DFT results

At the r²SCAN+U level, Mn(SO₄)₂ (#146) shows an enthalpy of formation of -1.47 eV per atom. At the HSE level, KPaVO₅ (#15) shows a max abs(m) in V atomic spheres of 0.72 μB. At the r²SCAN+rVV10 level, Tl3Cr2PuTe6 (C2/m) shows a shortest Cr–Te distance of 2.77 Å, a shortest Pu–Te distance of 3.07 Å and a shortest Tl–Te distance of 3.31 Å. According to r²SCAN+rVV10, CsLiPuTe₃ (#63) has a shortest Li–Te distance of 2.74 Å, a shortest Pu–Te distance of 3.06 Å and a shortest Cs–Te distance of 3.81 Å. At the r²SCAN level, NiCo₈S₈ (#225) (remark: With all its spins parallel, the crystal lies 1.8 meV per spin above this order in r2SCAN, which is far less than in the model. So its spins don't follow the model, and none of these values can be relied on) shows a Curie–Weiss temperature of -286 K. At the r²SCAN level, LuSc₂Pd₄Si₄ (#71) shows a volume of 16.4 Å3/atom. At the r²SCAN level, Ti₂CoIr₂CuGa₂ (#115) shows a titanium electric field gradient (Vzz) of -0.46 ×10²¹ V/m², an EFG asymmetry parameter η at the Ti site of 0.95, a Ti NQCC (absolute value) of 2.72 MHz, a highest-frequency Ti NQR line of 0.526 MHz, a cobalt electric field gradient (Vzz) of 0.15 ×10²¹ V/m² and an EFG asymmetry parameter η at the Co site of 0.00. At the r²SCAN level, ErRhGa (#62) shows a λ at the reflectance dip of 450 nm and a reflectance R(λ_dip) of 50 %. According to r²SCAN, LaPd₃Rh₄O₁₂ (#204) has a magnetization M of 0.04 μB/atom. According to r²SCAN, SrNi₅Sb₂ (#71) has a n(Ni 3d) per atom summed over filled states of 9.0, a normalized first moment of the occupied Ni 3d projected density of states about EF of -1.63 eV, a n(Sb 5s) per atom summed over filled states of 1.7, a normalized first moment of the occupied Sb 5s projected density of states about EF of -10.20 eV, a n(Sb 5p) per atom summed over filled states of 3.8 and a normalized first moment of the occupied Sb 5p projected density of states about EF of -3.93 eV. At the r²SCAN+rVV10 level, AgIrBr₄ (#12) shows a volume of 25.4 Å3/atom. At the r²SCAN level, Sc₂RuPt (#123) shows a n(Sc 3d) per atom summed over filled states of 1.8, a normalized first moment of the occupied Sc 3d projected density of states about EF of -2.50 eV, a n(Ru 4d) per atom summed over filled states of 7.6, a normalized first moment of the occupied Ru 4d projected density of states about EF of -1.94 eV, a n(Pt 5d) per atom summed over filled states of 8.9 and a normalized first moment of the occupied Pt 5d projected density of states about EF of -3.99 eV. According to r²SCAN, CaAgSn₂S₄ (#10) has a density of states at the Fermi energy including spin-orbit interaction of 0.23 per eV per atom. According to r²SCAN, La₂AgSn₂ (#127) has a density of states at the Fermi energy including spin-orbit interaction of 0.60 per eV per atom. According to r²SCAN, CuIn₂S₄ (#227) has a n(Cu 3d) per atom summed over filled states of 9.6, a normalized first moment of the occupied Cu 3d projected density of states about EF of -1.96 eV, a n(In 5s) per atom summed over filled states of 0.9, a normalized first moment of the occupied In 5s projected density of states about EF of -6.05 eV, a n(In 5p) per atom summed over filled states of 1.6 and a n(S 3p) per atom summed over filled states of 4.7. According to r²SCAN, ScHf₅Rh₆ (#65) has an average Sc Bader charge of 1.58 e, an average Hf Bader charge of 1.62 e and an average Rh Bader charge of -1.62 e. At the r²SCAN+rVV10 level, RbTbGeBr₆ (#149) shows a volume of 36.4 Å3/atom. According to r²SCAN with spin–orbit coupling, SrCuH₃ (#36) has an energy separation of the spin-split valence bands of 0.00 meV and a spin splitting of the conduction band of 0.00 meV. At the r²SCAN level, BaMo2O4(PO4)2 (P21/c) shows a Mo NQCC (absolute value) of 5.24 MHz, a highest-frequency Mo NQR line of 1.44 MHz, a phosphorus electric field gradient (Vzz) of -1.81 ×10²¹ V/m² and an EFG asymmetry parameter η at the P site of 0.78. According to r²SCAN, Zr₄ZnAs (#124) has a mean imaginary part of the interband dielectric function from 800 to 2500 nm of 40. At the r²SCAN level, Li7OsO6 (P1) shows an average spin moment ms per Os site including the moments it induces of 3 μB. At the r²SCAN level, Cs₄SrHg₃F₁₂ (#229) shows a cesium electric field gradient (Vzz) of 2.93 ×10²¹ V/m², an EFG asymmetry parameter η at the Cs site of 0.00, a Cs NQCC (absolute value) of 0.243 MHz, a highest-frequency Cs NQR line of 0.052 MHz and a strontium electric field gradient (Vzz) of 0.00 ×10²¹ V/m². According to r²SCAN, Au₅Zn₂Al₂ (#12) has an elastic shear modulus of 18.1 GPa, a Young's modulus (Y) of 51.7 GPa, a Poisson coefficient of 0.43, a density of 12.9 g/cm3, an inverse volume compressibility of 119 GPa and a universal anisotropy factor AU of 19. According to r²SCAN shifted to the HSE06 gap, Cd₂(AsO₄)F (#15) has a direct absorption onset at α = 1 μm⁻¹ of 4.45 eV, a computed absorption onset relative to the band gap of 0.76 eV, a direct absorption onset at α = 10 μm⁻¹ of 5.26 eV, a direct-transition absorption coefficient α(589 nm) of 0.00 per μm and a η_max of an ideal 0.5 μm thick solar cell (direct transitions only) of 0.0 %.